MACE-MPA-0 (machine-learned potential) gives a (101)-oriented surface of RuNiSi<sub>4</sub> (P4/mmm, No. 123) (9.5 Å film) an E<sub>surf</sub> of 1.15 J/m^2.
DFT (PBE) predicts that a (100)-oriented surface of Ag<sub>2</sub>CuAl (I-4m2, No. 119) (7.7 Å film) (remark: doubtful: it includes the strain energy of another functional's geometry) has an E<sub>surf</sub> of 1.08 J/m^2.
PW91 gives In replacing Si (InSi) in zinc silicate phase II (1 in 4) a ΔE<sub>sub</sub> of 6.54 eV.
PBE+D3(BJ) predicts that a sheet of ZrSnS4 (P2/m) (1 layer) has a cleavage energy of 0.35 J/m^2.
r2SCAN meta-GGA predicts that a (001)-oriented surface of silicon-II (9.8 Å film) has an E<sub>vac</sub> − E<sub>F</sub> of 4.34 eV. As measured, Si (Fd-3m) has a work function of 4.85 eV (single crystal, (001) face, 2x1 reconstructed clean surface).
WC predicts that a two-dimensional (2D) nanosheet of antimony telluride (R-3m, No. 166) (1 layer) has an electron affinity of 4.23 eV.
WC predicts that Zr replacing W (ZrW) (next to 4 Mo and 4 W) in WMo (Pmmm, No. 47) (6.25% Zr) has a mean density of states in a window of roughly ±0.4 eV centred on E<sub>F</sub> of 0.509 states/eV per atom.
DFT (PBEsol) predicts that MnP-type chromium arsenide has a total magnetic moment per atom of 1.12 Bohr magnetons per atom. Experimentally, CrAs (zincblende, F-43m) has a saturation moment per atom of 1.5 μB (film, 300 K, epitaxial on GaAs(001), field in plane, SQUID magnetometry).
SevenNet-l3i5 (machine-learned potential) gives S substituting for I in KI (Immm) (under -2.25% of biaxial strain in the (110) plane, 1 in 16) a ΔE<sub>sub</sub> of 1.85 eV.
DFT (PBEsol) gives a (001)-oriented surface of tantalum diantimonide (C2/m, No. 12) (7.1 Å film) a mean density of states in a window of roughly ±0.2 eV centred on E<sub>F</sub> of 0.674 states/eV per atom.
MACE-MPA-0 (machine-learned potential) gives aluminum an arithmetic mean of the Voigt and Reuss shear moduli of 27.56 GPa, a polycrystalline Young's modulus (Hill) of 74.33 GPa, a second-order elastic constant C<sub>11</sub> of 115.0 GPa, a second-order elastic constant C<sub>12</sub> of 65.06 GPa, a second-order elastic constant C<sub>44</sub> of 29.42 GPa and a Poisson's ratio (Hill) of 0.348. Measurements on it find a shear modulus of 26.1 GPa (fcc, polycrystal), a Young's modulus of 70 GPa (fcc), a C11 of 108.2 GPa (single crystal, 293 K, isothermal), a C12 of 63 GPa (single crystal, 300 K), a C44 of 28.5 GPa (cubic, single crystal, 298 K) and a Poisson's ratio of 0.34 (face-centered cubic).
DFT-LDA predicts that a (11-20)-oriented surface of TaWN<sub>2</sub> (P3m1, No. 156) (4.5 Å film) has an E<sub>vac</sub> − E<sub>F</sub> of 3.80 eV.
r2SCAN meta-GGA gives the (110) surface of zinc-blende SiGe (F-43m) (3.9 Å film, hydrogen-capped) a valence band maximum below the vacuum level of 5.14 eV.
SevenNet-0 (machine-learned potential) gives a (101)-oriented surface of BaCr<sub>2</sub>As<sub>2</sub> (I4/mmm, No. 139) (3.8 Å film) (remark: not the ground state) an E<sub>surf</sub> of 0.71 J/m^2.
revTPSS gives In<sub>3</sub>GaSb<sub>4</sub> (P-43m, No. 215) a cell volume per atom of 33.5 Å³ per atom.
DFT (PBE) predicts that Zn replacing Al (ZnAl) (next to 4 Al, 2 Cu and 6 Ti) in Ti<sub>2</sub>CuAl<sub>3</sub> (Cm, No. 8) (5.56% Zn) has a mean density of states in a window of roughly ±0.4 eV centred on E<sub>F</sub> of 0.743 states/eV per atom.